Li₃GaSiO₅ in Pna2₁ was studied in DFT-r2SCAN (remark: signs depend on the cell's orientation), where its lattice-mediated part of the Pockels coefficient r33 equals 1.34 pm/V, its lattice-mediated part of the Pockels coefficient r42 equals -0.47 pm/V, its lattice-mediated part of the Pockels coefficient r23 equals -0.28 pm/V, its lattice-mediated part of the Pockels coefficient r51 equals -0.35 pm/V and its lattice-mediated part of the Pockels coefficient r13 equals -0.20 pm/V.